Simulation summary

## orthorhombic antipolar ZrO2 (space group No. 61, Pbca) containing gadolinium on 6.25% of its cation sites and charge-balancing oxygen vacancies on 1.56% of its O sites, clamped to the polar phase's (001) plane at -1% biaxial strain, in its own lowest orientation, one quasi-random Zr30Gd2O63 cell
DFT-PBEsol results
remark: not checked against measurements
shortest axis of the pseudocubic unit cell: 5.026 Å
intermediate pseudocubic lattice constant: 5.129 Å
largest of the three pseudocubic cell lengths: 5.210 Å

## Hf0.5Zr0.5O2, tetragonal, S.G. P42/nmc, 12.5% of cation sites occupied by Ce, clamped to the polar phase's (111) plane at 0% biaxial strain, in its own lowest orientation, one quasi-random Hf14Zr14Ce4O64 cell
DFT (LDA) results
remark: not checked against measurements
shortest axis of the pseudocubic unit cell: 5.062 Å
intermediate pseudocubic lattice constant: 5.073 Å
largest of the three pseudocubic cell lengths: 5.150 Å

## t-ZrO2:Pb (P42/nmc) with 6.25% Pb on the cation sublattice and 3.12% charge-compensating V_O on the O sublattice, stress-free, one quasi-random Zr30Pb2O62 cell
DFT (LDA) results
remark: not checked against measurements
shortest axis of the pseudocubic unit cell: 5.066 Å
intermediate pseudocubic lattice constant: 5.093 Å
largest of the three pseudocubic cell lengths: 5.094 Å

## t-HfO2:Sr (P42/nmc) with 3.12% Sr on the cation sublattice and 1.56% charge-compensating V_O on the O sublattice, clamped to the polar phase's (001) plane at -3% biaxial strain, in its own lowest orientation, one quasi-random Hf31SrO63 cell
DFT (LDA) results
remark: not checked against measurements; the tetragonal cell is distorted, and is tetragonal only on average
shortest axis of the pseudocubic unit cell: 4.833 Å
intermediate pseudocubic lattice constant: 5.037 Å
largest of the three pseudocubic cell lengths: 5.190 Å

## HfO2:Mn (3.12 cat%) in the monoclinic P21/c phase with compensating V_O on 1.56% of sites, stress-free, one quasi-random Hf31MnO63 cell
DFT-PBEsol results
remark: not checked against measurements
shortest axis of the pseudocubic unit cell: 5.102 Å
intermediate pseudocubic lattice constant: 5.171 Å
largest of the three pseudocubic cell lengths: 5.274 Å

## tetragonal P42/nmc HfO2 with Ga and Nb substituting 12.5% and 12.5% of the cations, respectively, stress-free, one quasi-random Hf24Ga4Nb4O64 cell
hybrid DFT (HSE06) results
remark: not checked against measurements; the tetragonal cell is distorted, and is tetragonal only on average
shortest axis of the pseudocubic unit cell: 5.009 Å
intermediate pseudocubic lattice constant: 5.032 Å
largest of the three pseudocubic cell lengths: 5.317 Å

## tetragonal (P42/nmc) ZrO2 with Al on 3.12% of the cation sites, Gd on 3.12% of the cation sites and compensating vacancies on 1.56% of the O sites, stress-free, one quasi-random Zr30AlGdO63 cell
r²SCAN+rVV10 results
remark: not checked against measurements
shortest axis of the pseudocubic unit cell: 5.086 Å
intermediate pseudocubic lattice constant: 5.087 Å
largest of the three pseudocubic cell lengths: 5.194 Å

## Ti-doped m-ZrO2 (P21/c), 6.25 cat% Ti, clamped to the polar phase's (001) plane at -2% biaxial strain, in its own lowest orientation, one quasi-random Zr30Ti2O64 cell
r²SCAN+rVV10 results
remark: not checked against measurements
shortest axis of the pseudocubic unit cell: 4.940 Å
intermediate pseudocubic lattice constant: 5.159 Å
largest of the three pseudocubic cell lengths: 5.342 Å

## Ba-doped polar orthorhombic HfO2 (Pca2₁) with Ba on 3.12% of cation sites and charge-compensating vacancies on 1.56% of O sites, clamped to the polar phase's (111) plane at +3% biaxial strain, in its own lowest orientation, one quasi-random Hf31BaO63 cell
DFT (r2SCAN) results
remark: not checked against measurements
shortest axis of the pseudocubic unit cell: 5.098 Å
intermediate pseudocubic lattice constant: 5.133 Å
largest of the three pseudocubic cell lengths: 5.358 Å

## Hf0.5Zr0.5O2:Mg (6.25 cat%) in the monoclinic P21/c phase with compensating V_O on 3.12% of sites, clamped to the polar phase's (001) plane at 0% biaxial strain, in its own lowest orientation, one quasi-random Hf15Zr15Mg2O62 cell
DFT (LDA) results
remark: not checked against measurements
shortest axis of the pseudocubic unit cell: 5.002 Å
intermediate pseudocubic lattice constant: 5.167 Å
largest of the three pseudocubic cell lengths: 5.235 Å

## monoclinic (P21/c) HfO2 with Al on 6.25% of the cation sites and compensating vacancies on 1.56% of the O sites, clamped to the polar phase's (001) plane at +3% biaxial strain, in its own lowest orientation, one quasi-random Hf30Al2O63 cell
DFT-PBEsol results
remark: not checked against measurements
shortest axis of the pseudocubic unit cell: 5.066 Å
intermediate pseudocubic lattice constant: 5.148 Å
largest of the three pseudocubic cell lengths: 5.375 Å

## t-ZrO2:Ca (P42/nmc) with 3.12% Ca on the cation sublattice and 1.56% charge-compensating V_O on the O sublattice, clamped to the polar phase's (111) plane at +1% biaxial strain, in its own lowest orientation, one quasi-random Zr31CaO63 cell
DFT (LDA) results
remark: not checked against measurements
shortest axis of the pseudocubic unit cell: 5.062 Å
intermediate pseudocubic lattice constant: 5.063 Å
largest of the three pseudocubic cell lengths: 5.142 Å